We ran LDA on GeSi4C4Sn (R3m) and found that its density of states within about 0.2 eV of the Fermi level is 0.160 states/eV per atom.
We ran GGA-PBEsol on monoclinic Ir2Co3Ni (C2/m) and found that its density of states within about 0.2 eV of the Fermi level is 1.331 states/eV per atom, its spin polarisation near the Fermi level is -14.35 % and its largest spin moment on one atom is 1.547 μB.
We ran GGA-PBEsol on rhombohedral Nb4CN3 (R-3m) (+1.5% [0001]/[1-100] shear strain) and found that its density of states within about 0.2 eV of the Fermi level is 0.418 states/eV per atom, its energy relative to the unstrained cell is 1.557 meV/atom and its shear stress is 3.077 GPa.
When NiAs-type SnCu ([0001] axis strained uniaxially by +2.25%) is calculated with GGA-PBEsol, the density of states within about 0.2 eV of the Fermi level is 0.323 states/eV per atom, the mean Fermi velocity is 11.21 10⁵ m/s and the uniaxial stress, positive in tension is 3.118 GPa.
When B2 NiMn (+2% isotropic strain within the (001) plane) is calculated with LDA, the density of states within about 0.2 eV of the Fermi level is 0.665 states/eV per atom, the mean Fermi velocity is 3.946 10⁵ m/s, the spin polarisation near the Fermi level is -55.89 %, the largest spin moment on one atom is 3.590 μB and the mean in-plane stress, positive in tension is 2.466 GPa.
We ran r²SCAN on monoclinic ordered Zr0.25Ti0.75Si0.75Ge0.25 (Pm) (+1.2% isotropic strain within the (001) plane) and found that its density of states within about 0.2 eV of the Fermi level is 0.361 states/eV per atom, its energy relative to the unstrained cell is 3.677 meV/atom and its mean in-plane stress, positive in tension is 3.161 GPa.
When monoclinic IrNi3Si4 (Pm) (-1.5% isotropic strain within the (010) plane) is calculated with r²SCAN, the density of states within about 0.2 eV of the Fermi level is 0.259 states/eV per atom, the energy relative to the unstrained cell is 3.620 meV/atom and the mean in-plane stress, positive in tension is -3.333 GPa.
When BaRu2 (P6/mmm) is calculated with r²SCAN, the density of states within about 0.2 eV of the Fermi level is 0.831 states/eV per atom and the mean Fermi velocity is 3.928 10⁵ m/s.
We ran rSCAN on hexagonal aluminium antimonide (P-6m2) and found that its density of states within about 0.2 eV of the Fermi level is 0.497 states/eV per atom.
We ran rev-vdW-DF2 on monoclinic NbSnSe2Te2 (P2/m) and found that its density of states within about 0.2 eV of the Fermi level is 0.406 states/eV per atom.
We ran GGA-PBEsol on monoclinic NbW (P2_1/m) and found that its density of states within about 0.2 eV of the Fermi level is 0.676 states/eV per atom.
We ran LDA on AuScNI (R3m) and found that its density of states within about 0.2 eV of the Fermi level is 0.040 states/eV per atom.
We ran GGA-PBE on hexagonal InGaSe3 (P6_3/mmc) (in the InGaS3 lattice) (remark: doubtful) and found that its density of states within about 0.2 eV of the Fermi level is 0.023 states/eV per atom.
When a two-dimensional (2D) nanosheet of WReS4 is calculated with GGA-PBE, the density of states within about 0.2 eV of the Fermi level is 0.463 states/eV per atom.
We ran GGA-PBEsol on ZnB4Sn (Pmmm) and found that its density of states within about 0.2 eV of the Fermi level is 0.220 states/eV per atom.
When orthorhombic TiWO5 (Amm2) is calculated with GGA-PBE (remark: doubtful), the density of states within about 0.2 eV of the Fermi level is 0.081 states/eV per atom.
When MnCoPdPt (Pmm2) (on the lattice of MnCoPdNi) is calculated with GGA-PBE, the density of states within about 0.2 eV of the Fermi level is 0.952 states/eV per atom, the mean Fermi velocity is 2.736 10⁵ m/s, the spin polarisation near the Fermi level is -23.67 % and the largest spin moment on one atom is 3.403 μB.
When In2Ga3NAs4 (R3m) is calculated with GGA-PBEsol, the density of states within about 0.2 eV of the Fermi level is 0.092 states/eV per atom.
We ran WC on Au2AgIn (Pmm2) (+3.6% shear strain between [001] and [100]) and found that its density of states within about 0.2 eV of the Fermi level is 0.260 states/eV per atom and its mean Fermi velocity is 11.43 10⁵ m/s.
When cubic perovskite BaMoO3 (-1% isotropic strain within the (110) plane) is calculated with vdW-DF-C09 (remark: doubtful: the k-mesh, or the interpolation on it, may be too coarse), the density of states within about 0.2 eV of the Fermi level is 0.369 states/eV per atom.
We ran r²SCAN on cubic dinickel phosphide (Fm-3m) and found that its density of states within about 0.2 eV of the Fermi level is 0.772 states/eV per atom and its mean Fermi velocity is 4.782 10⁵ m/s.
We ran GGA-PBEsol on hexagonal LiTaF3 (P6_3/mmc) and found that its density of states within about 0.2 eV of the Fermi level is 0.896 states/eV per atom, its shear modulus (Hill average) is 9.85 GPa, its Young's modulus (Hill average) is 27.86 GPa, its elastic constant C11 is 52.66 GPa, its elastic constant C12 is 49.93 GPa and its elastic constant C13 is 25.39 GPa.
We ran GGA-PBE on rhombohedral Cu3SbS4 (R3m) (pressure: 1.5 GPa) and found that its density of states within about 0.2 eV of the Fermi level is 0.611 states/eV per atom.
When orthorhombic Co3Cu3Sn2 (Pmm2) ([100] axis strained uniaxially by +1.2%) is calculated with GGA-PBE, the density of states within about 0.2 eV of the Fermi level is 0.915 states/eV per atom, the spin polarisation near the Fermi level is -46.41 % and the largest spin moment on one atom is 1.080 μB.
We ran GGA-PBE on cubic Co2FeSi (Fm-3m) (remark: doubtful) and found that its density of states within about 0.2 eV of the Fermi level is 0.783 states/eV per atom and its spin polarisation near the Fermi level is -52.65 %.
When rhombohedral CoNiGe4 (R-3m) ([0001] axis strained uniaxially by -1%) is calculated with GGA-PBEsol, the density of states within about 0.2 eV of the Fermi level is 0.340 states/eV per atom, the energy relative to the unstrained cell is 0.649 meV/atom and the uniaxial stress, positive in tension is -1.414 GPa.
When trigonal Ge2SbGaTe5 (P3m1) (-1.5% isotropic strain within the (0001) plane) is calculated with r²SCAN (remark: doubtful), the density of states within about 0.2 eV of the Fermi level is 0.294 states/eV per atom.
We ran GGA-PBE on Sr2TiNbO6 (P4/mmm) (+1.6% biaxial strain in the (100) plane) and found that its density of states within about 0.2 eV of the Fermi level is 0.212 states/eV per atom, its energy relative to the unstrained cell is 7.220 meV/atom and its mean in-plane stress, positive in tension is 5.379 GPa.
We ran GGA-PBE on PbZn2SSe2 (P-3m1) and found that its density of states within about 0.2 eV of the Fermi level is 0.062 states/eV per atom.
When NbMoAs2 (P-6m2) (+1.2% shear strain between [1-100] and [11-20]) is calculated with GGA-PBE, the density of states within about 0.2 eV of the Fermi level is 0.704 states/eV per atom.
When tetragonal MnNiO2 (P4/mmm) is calculated with GGA-PBEsol (remark: doubtful), the density of states within about 0.2 eV of the Fermi level is 0.701 states/eV per atom and the spin polarisation near the Fermi level is -5.98 %.
We ran LDA+SOC on a sheet of HfSTe (-1.2% biaxial strain in its plane) and found that its density of states within about 0.2 eV of the Fermi level is 0.296 states/eV per atom.